HfZrO₄ in Pc, defect pair of a substitutional Sr impurity at the Hf site and a substitutional Ta impurity at the Hf site, polar orthorhombic phase, Hf and Zr in alternate (001) planes, charge 0, spin 1/2, about C1 symmetry, nucleus: Hf with 7 O at 2.03 to 2.26 Å, 2.08 Å from the atom with the most spin | PBEsol on HSE06 geometries (remark: this charge is never the stable one; the isotropic part lacks core polarization) | Hf-177 isotropic HFCC: -18.4 MHz | axial part (A∥ − A_iso)/2 of the ¹⁷⁷Hf hyperfine tensor: -0.74 MHz
reaction Ir(C2H4)2Cp(g) + 15/7 AlH(CH3)2(g) → IrAl(s) + 8/7 AlCp(g) + 2 C2H4(g) + 25/7 CH4(g) | ωB97M(2) with measured sublimation enthalpies and rev-vdW-DF2's formation energy of the solid (remark: the same calculation in ωB97M-V missed its lab check) | heat of reaction at 298 K (ΔH): -2.86 eV
hexagonal GaN, defect pair of a substitutional Fe impurity at the Ga site and interstitial N, charge 0, spin 2, about Cs symmetry, nucleus: Ga with 4 N at 1.94 to 1.96 Å, 3.18 Å from the atom with the most spin | DD-PBE0 on HSE06 geometries | ⁶⁹Ga quadrupolar coupling constant CQ: -6.70 MHz | net unpaired spin inside the atomic Voronoi polyhedron: 0.002 electrons
a (100) superlattice of anatase TiO2 and SiO2, 2 and 2 cation planes in turn, stress-free, space group P2/m | r2SCAN+rVV10 (remark: not checked against measurements) | average bond length at the Ti sites: 1.899 Å | shortest Ti bond length: 1.775 Å | effective coordination number of Ti: 5.2 | Δr_max(Ti) from the ideal site: 0.41 Å | average bond length at the Si sites: 1.739 Å | shortest Si bond length: 1.643 Å
bare Cu(111), one impact of a neutral 25 eV Xe atom, incident along the normal, on a line that passes 0.71 Å from Cu at the top and 1.90 Å from Cu at the top, slab at 0 K, depths below the host's highest atom, negative above it | r2SCAN molecular dynamics (remark: one trajectory, not a mean) | potential energy change ΔV at 60 fs along the trajectory: 7.94 eV | potential energy change ΔV at 100.9 fs along the trajectory: 14.54 eV | potential energy change ΔV at 230.2 fs along the trajectory: 11.01 eV | potential energy change ΔV at 334.4 fs along the trajectory: 5.21 eV | potential energy change ΔV at 391.3 fs along the trajectory: 5.61 eV | potential energy change ΔV at 478.9 fs along the trajectory: 5.44 eV
reaction MoCl₅(g) + 9/4 Si₂H₆(g) → MoSi₂(s) + 5/2 SiCl₂(g) + 27/4 H₂(g) | optB88-vdW//rev-vdW-DF2 (remark: this method missed its lab check, putting depositions too far uphill) | reaction energy (electronic): -1.27 eV | Gibbs free energy of reaction at 200 °C and 1 bar partial pressure of each gas: -4.87 eV | Gibbs free energy of reaction at 300 °C and 1 bar partial pressure of each gas: -5.54 eV | Gibbs free energy of reaction at 400 °C and 1 bar partial pressure of each gas: -6.22 eV
monoclinic HfO₂, defect pair of a substitutional S impurity at the O site and a substitutional W impurity at the Hf site, charge 0, spin 1, on the O site with 3 Hf at a mean 2.08 Å, about C1 symmetry, nucleus: W with 6 O at 2.07 to 2.18 Å and 1 S at 2.28 Å, part of the defect and with the most spin | r2SCAN on HSE06 geometries (remark: transition-metal guests' couplings missed their lab check; the orbital term is left out, and may be large; the isotropic part lacks core polarization; in a test radical the isotropic part was over 25% off the all-electron value) | dipolar hyperfine constant T(¹⁸³W) (A∥ = A_iso + 2T): 8.69 MHz
wurtzite ZnO in P6₃mc, substitutional Cu impurity at the Zn site, total magnetic moment 2 μB for q = +1 and 1 μB for q = 0 | DD-r2SCAN + one-dimensional multiphonon theory with HSE06 coupling (remark: from an extrapolated curve; such values missed their lab check badly, and real capture can be far faster) | σp (direct multiphonon, 300 K, q = 0): 1.8e-14 cm²
beta-Si₃N₄, substitutional Pb impurity at the Si site, neutral, defect concentration 1 × 10²⁰ cm⁻³ | HSE06 (partly with r2SCAN force constants) + T-matrix and Boltzmann transport (remark: the same calculation in r2SCAN missed its lab check; this method makes the pure crystal's conductivity far too high) | κ_lat perpendicular to c at 300 K: 41.2 W/m-K | c-axis lattice thermal conductivity κL at 300 K: 79.2 W/m-K
Al diffusion along the Σ7 (321)[-111] symmetric tilt grain boundary in fcc Ir | PBEsol (remark: the same calculation in r2SCAN missed its lab check) | energy difference between substitutional Al and the most stable state of Al there: 0.00 eV | relative energy of the substitutional Al–vacancy pair on Ir sites, referenced to the most stable Al state there: 1.25 eV | relative energy of the Al interstitial or interstitialcy, referenced to the most stable Al state there: 1.17 eV
4H-SiC in P6₃mc, defect pair of a substitutional Mg impurity at the Si site and antisite Si on the C sublattice, cubic-like C and Si lattice sites, q = +2: m_tot = 2 μ_B, q = +1: m_tot = 1 μ_B, metastable geometry used for q = +1 | DD-r2SCAN (remark: one charge is never the lowest (negative U); it has rearranged away from the named sites; from an extrapolated curve; such barriers missed their lab check, and real ones can be far lower) | classical barrier to electron trapping by the defect in charge state +2, from configuration-coordinate curves: 0.67 eV
the reaction CH3CH2OH* → CH3CH2O* + H* on Ru(0001) precovered with 1.3 cod per nm², 1.59 nm² cell, cod: 1,5-cyclooctadiene | harmonic transition-state theory on RPBE//rev-vdW-DF2 | log10 kb (s⁻¹ per site, unit coverages) at 300 °C: 3.1
α-cristobalite SiO2(101) with 4.9 single silanols per nm², reaction O-H* + SiMe(NMe2)3 → O-SiMe(NMe2)2* + HNMe2 (first ligand exchange), 1.63 nm² cell | HSE06-D3(BJ)//r2SCAN+rVV10 | calculated thin-slab band gap including surface states before the reaction: 7.75 eV | slab HOMO energy vs. vacuum before reaction: -9.20 eV | E_LUMO − E_vac of the slab before reaction: -1.44 eV | calculated E_LUMO − E_HOMO of the thin slab after the step (surface states counted, any volatile product removed): 4.80 eV | ε_HOMO of the product slab relative to the vacuum level after removal of any volatile product: -5.95 eV | lowest unoccupied orbital energy of the slab on the vacuum scale after the step, once any gaseous product has left: -1.14 eV
GaAlSb₂ in P4̄m2, H interstitial, chemically ordered alloy, elemental reservoirs (Δμi = 0 for all species) | r2SCAN+rVV10 with HSE06 band edges (remark: a lower state may be missing; not checked against measurements) | defect formation energy with EF halfway between the VBM and CBM: 1.18 eV | thermodynamically stable charge state at EF = E_VBM + Eg/2: -1 e
alpha-phase Al₂O₃ with a clean exposed (0001) plane, ordered monolayer of the carboxylic acid C7HF5O2 (R-COOH → RCOO* + H*, R = pentafluorophenyl, H* on a surface anion), 2-molecule cell, 3.41 molecules/nm² | rev-vdW-DF2 | ⟨N_bonds⟩ (molecule–surface): 1.5 per molecule | average distance from the adsorbate's O to the surface Al atoms it is bonded to: 1.86 Å
cubic SrTiO₃ (Pm-3m) with a 12.5% La fraction on the Sr sublattice (2.1×10²¹ cm⁻³), neutral dopants arranged periodically, fixed undoped r2SCAN cell, without spin-orbit interaction | LAK on r2SCAN geometries (remark: not checked against measurements) | calculated energy gap of the pure host crystal: 2.488 eV